Computed values

| Compound | Symmetry | Theory | Result |
|---|---|---|---|
| ErLiS2 | R-3m | r²SCAN | 11 component of the elastic stiffness tensor in Voigt notation 127 GPa; 12 component of the elastic stiffness tensor in Voigt notation 33.2 GPa; 13 component of the elastic stiffness tensor in Voigt notation 22.8 GPa; 33 component of the elastic stiffness tensor in Voigt notation 82.3 GPa; 44 component of the elastic stiffness tensor in Voigt notation 22.8 GPa; 14 component of the elastic stiffness tensor in Voigt notation -5.5 GPa |
| I-AuBr | I41/amd | r2SCAN+rVV10 | 11 component of the elastic stiffness tensor in Voigt notation 27.0 GPa; 12 component of the elastic stiffness tensor in Voigt notation 13.9 GPa; 13 component of the elastic stiffness tensor in Voigt notation 18.6 GPa; 33 component of the elastic stiffness tensor in Voigt notation 45.3 GPa; 44 component of the elastic stiffness tensor in Voigt notation 0.3 GPa; 66 component of the elastic stiffness tensor in Voigt notation 0.6 GPa |
| Al2BaGe2 | Pnma | r²SCAN | 11 component of the elastic stiffness tensor in Voigt notation 90.9 GPa; 12 component of the elastic stiffness tensor in Voigt notation 34.8 GPa; 13 component of the elastic stiffness tensor in Voigt notation 33.8 GPa; 22 component of the elastic stiffness tensor in Voigt notation 114 GPa; 23 component of the elastic stiffness tensor in Voigt notation 28.8 GPa; 33 component of the elastic stiffness tensor in Voigt notation 127 GPa |
| P2Te2O9 | Cc | r²SCAN | 11 component of the elastic stiffness tensor in Voigt notation 160 GPa; 12 component of the elastic stiffness tensor in Voigt notation 52.9 GPa; 13 component of the elastic stiffness tensor in Voigt notation 26.2 GPa; 22 component of the elastic stiffness tensor in Voigt notation 110 GPa; 23 component of the elastic stiffness tensor in Voigt notation 32.3 GPa; 33 component of the elastic stiffness tensor in Voigt notation 80.4 GPa |
| PdY2Ge | P21/m | r²SCAN | 11 component of the elastic stiffness tensor in Voigt notation 141 GPa; 12 component of the elastic stiffness tensor in Voigt notation 63.9 GPa; 13 component of the elastic stiffness tensor in Voigt notation 49.2 GPa; 22 component of the elastic stiffness tensor in Voigt notation 136 GPa; 23 component of the elastic stiffness tensor in Voigt notation 74.0 GPa; 33 component of the elastic stiffness tensor in Voigt notation 129 GPa |
| Nb2TaHf | P4/mmm | r²SCAN | 11 component of the elastic stiffness tensor in Voigt notation 224 GPa; 12 component of the elastic stiffness tensor in Voigt notation 109 GPa; 13 component of the elastic stiffness tensor in Voigt notation 125 GPa; 33 component of the elastic stiffness tensor in Voigt notation 199 GPa; 44 component of the elastic stiffness tensor in Voigt notation 35.8 GPa; 66 component of the elastic stiffness tensor in Voigt notation 40.2 GPa |
| W2O13P3 | P-1 | r2SCAN+U | 44 component of the elastic stiffness tensor in Voigt notation 31.4 GPa; 55 component of the elastic stiffness tensor in Voigt notation 31.2 GPa; 66 component of the elastic stiffness tensor in Voigt notation 16.0 GPa; 14 component of the elastic stiffness tensor in Voigt notation 16.2 GPa; 15 component of the elastic stiffness tensor in Voigt notation 7.3 GPa; 16 component of the elastic stiffness tensor in Voigt notation 1.3 GPa |
| TiIrSi | Pnma | r²SCAN | 11 component of the elastic stiffness tensor in Voigt notation 332 GPa; 12 component of the elastic stiffness tensor in Voigt notation 151 GPa; 13 component of the elastic stiffness tensor in Voigt notation 144 GPa; 22 component of the elastic stiffness tensor in Voigt notation 345 GPa; 23 component of the elastic stiffness tensor in Voigt notation 181 GPa; 33 component of the elastic stiffness tensor in Voigt notation 415 GPa |
| AgInAl4Se8 | C2 | r2SCAN+rVV10 | 44 component of the elastic stiffness tensor in Voigt notation 30.6 GPa; 55 component of the elastic stiffness tensor in Voigt notation 15.7 GPa; 66 component of the elastic stiffness tensor in Voigt notation 31.5 GPa; 15 component of the elastic stiffness tensor in Voigt notation 1.2 GPa; 25 component of the elastic stiffness tensor in Voigt notation 0.2 GPa; 35 component of the elastic stiffness tensor in Voigt notation -1.0 GPa |
| BaAuSe2O6 | C2/c | r²SCAN | 11 component of the elastic stiffness tensor in Voigt notation 26.7 GPa; 12 component of the elastic stiffness tensor in Voigt notation 22.9 GPa; 13 component of the elastic stiffness tensor in Voigt notation 20.0 GPa; 22 component of the elastic stiffness tensor in Voigt notation 112 GPa; 23 component of the elastic stiffness tensor in Voigt notation 65.1 GPa; 33 component of the elastic stiffness tensor in Voigt notation 87.4 GPa |
| BaMg3Rh | Pm-3m | r²SCAN | 11 component of the elastic stiffness tensor in Voigt notation 88.9 GPa; 12 component of the elastic stiffness tensor in Voigt notation 20.5 GPa; 44 component of the elastic stiffness tensor in Voigt notation 12.4 GPa |
| AuIn5Te8 | C2 | r2SCAN+rVV10 | 11 component of the elastic stiffness tensor in Voigt notation 54.7 GPa; 12 component of the elastic stiffness tensor in Voigt notation 24.0 GPa; 13 component of the elastic stiffness tensor in Voigt notation 11.2 GPa; 22 component of the elastic stiffness tensor in Voigt notation 41.6 GPa; 23 component of the elastic stiffness tensor in Voigt notation 23.7 GPa; 33 component of the elastic stiffness tensor in Voigt notation 54.6 GPa |